PBE predicts that a substitutional fluorine impurity at the oxygen site (FO) in CaRh₂O₄ (space group Fd3̄m, no. 227) (6.25% F) has a net spin magnetisation per cell of 1 μB and a largest atomic spin magnetic moment of 0.241 μB.
optB88-vdW predicts that a neutral W vacancy (site 3 of 3) in W2S3Se (space group P-6m2) (36-atom cell) (remark: doubtful: the moment doesn't fit the electron count, so bands are partly filled on this k-mesh) has a net spin magnetisation per cell of 0.625 μB and a largest atomic spin magnetic moment of 0.101 μB.
LDA gives the neutral hydrogen interstitial (Hᵢ) in zinc-blende beryllium selenide (54-atom cell) (remark: doubtful: the moment doesn't fit the electron count, so bands are partly filled on this k-mesh) a net spin magnetisation per cell of 0.749 μB and a largest atomic spin magnetic moment of 0.161 μB.
PBEsol gives a substitutional aluminum impurity at the germanium site (AlGe) in Ca₄GeN₄ (space group P2₁/c, no. 14) (1 in 4) a net spin magnetisation per cell of 0.975 μB and a largest atomic spin magnetic moment of 0.146 μB.
PBEsol gives the neutral aluminum vacancy (VAl) in In₃AlP₂Sb₂ (space group R3m, no. 160) (32-atom cell) (remark: doubtful) a net spin magnetisation per cell of 0.384 μB and a largest atomic spin magnetic moment of 0.037 μB.
r2SCAN predicts that a substitutional antimony impurity at the tellurium site (SbTe) in rock-salt barium telluride (space group Fm3̄m, no. 225) (1 in 16) has a net spin magnetisation per cell of 1 μB.
PBE gives a neutral vacancy (VSi) (site 4 of 4) in silicon (Si) (space group C2/m, no. 12) (48-atom cell) (remark: doubtful: the moment doesn't fit the electron count, so bands are partly filled on this k-mesh) a net spin magnetisation per cell of 0.754 μB and a largest atomic spin magnetic moment of 0.129 μB.
HSE06 gives a substitutional cadmium impurity at the aluminum site (CdAl) (site 2 of 2) in ordered Ga₀.₅Al₀.₅P (space group R3m, no. 160) (1 in 8) (remark: doubtful) a net spin magnetisation per cell of 0.000 μB and a largest atomic spin magnetic moment of 0.000 μB.
PBE gives the neutral lithium vacancy (VLi) in α-lithium gallate (28-atom cell) a net spin magnetisation per cell of 0.998 μB and a largest atomic spin magnetic moment of 0.067 μB.
PBE gives a neutral O vacancy (next to 1 Mo) in WMoO6 (space group P4mm) (32-atom cell) (remark: doubtful) a net spin magnetisation per cell of 0.444 μB and a largest atomic spin magnetic moment of 0.187 μB.
PBE predicts that Bi substituting for S in Sr4SSe3 (space group R-3m) (1 in 4) has a net spin magnetisation per cell of 1 μB and a largest atomic spin magnetic moment of 0.325 μB.
r2SCAN gives a substitutional phosphorus impurity at the silicon site (PSi) (site 3 of 3) in ordered Ge₀.₂₅Si₀.₇₅ (space group P6̄m2, no. 187) (16.7% P) (remark: doubtful) a net spin magnetisation per cell of 0.134 μB and a largest atomic spin magnetic moment of 0.024 μB.
PBE gives a substitutional bismuth impurity at the manganese site (BiMn) in galaxite (manganese aluminate) (1 in 8) a net spin magnetisation per cell of 4.074 μB and a largest atomic spin magnetic moment of 3.857 μB.
PBE0 predicts that In substituting for Hg (next to 3 Sb) in K2Hg2BiSb (space group P-6m2) (1 in 8) (remark: doubtful) has a net spin magnetisation per cell of 0.000 μB and a largest atomic spin magnetic moment of 0.000 μB.
PBEsol gives the neutral nitrogen vacancy (VN) in lithium magnesium nitride (LiMgN) (space group Pnma, no. 62) (24-atom cell) (remark: doubtful: the moment doesn't fit the electron count, so bands are partly filled on this k-mesh) a net spin magnetisation per cell of 0.749 μB and a largest atomic spin magnetic moment of 0.014 μB.
PBE gives the neutral hafnium vacancy (VHf) (site 1 of 2) in ordered Hf₀.₇₅Zr₀.₂₅O₂ (space group I4̄2m, no. 121) (24-atom cell) a net spin magnetisation per cell of 4 μB and a largest atomic spin magnetic moment of 0.407 μB.